Simulation summary

ωB97M-V//r²SCAN+rVV10 predicts that the reaction SiH4(g) + H* → SiH3* + H2(g) (exchange with a surface group; the molecule's Si atom gives one of its own H atoms to the leaving group, and takes the surface's) at a surface N adatom on GaN (0001) growth surface, 2×2, with N adatoms and H surface coverage (1.05 nm² surface cell) (remark: not checked against measurements) has a pre-reaction adsorption energy, negative when bound of -0.29 eV and a reaction energy from separated reactants to separated products of -0.51 eV.
r²SCAN + Boltzmann transport with a constant mean free path predicts that LaNi2In intermetallic [#51] (structure optimized with r2SCAN, axes chosen so that c > a > b) (remark: not checked against measurements) has a transverse orbital magnetoresistance Δρ/ρ at Bλ = 100 T nm (averaged over three axes) of 2.2 %, a transverse orbital magnetoresistance Δρ/ρ at Bλ = 1000 T nm (averaged over three axes) of 54 %, a three-axis-averaged longitudinal orbital magnetoresistance at Bλ = 100 T·nm of 1.1 % and a three-axis-averaged longitudinal orbital magnetoresistance at Bλ = 1000 T·nm of 19 %.
scalar-relativistic r²SCAN gives a free pair of neutral lithium and scandium atoms (energetically lowest electronic state obtained) an energy of the second-lowest electron configuration found relative to the lowest at r = 0.6 Å of 0.72 eV, an energy of the second-lowest electron configuration found relative to the lowest at r = 1.2 Å of 0.93 eV, an energy of the second-lowest electron configuration found relative to the lowest at r = 1.3 Å of 0.80 eV, an energy of the second-lowest electron configuration found relative to the lowest at r = 1.4 Å of 0.71 eV, an energy of the second-lowest electron configuration found relative to the lowest at r = 1.5 Å of 0.65 eV and an energy of the second-lowest electron configuration found relative to the lowest at r = 1.6 Å of 0.63 eV.
BEEF-vdW on rev-vdW-DF2 geometries gives an ordered monolayer of the silanetriol C18H40O3Si (O-H* + R-Si(OH)3 → O-Si(OH)2R* + H2O, R = octadecyl) on 4H-SiC(0001), with one OH on each top Si atom (4.07 molecules per nm², 1 per cell) (remark: not checked against measurements; on the hexagonally stacked one of this polytype's two terraces; the silanes aren't cross-linked) an energy change per molecule on reaction of the gas with the uncoated surface (negative if energy is released) of -1.06 eV.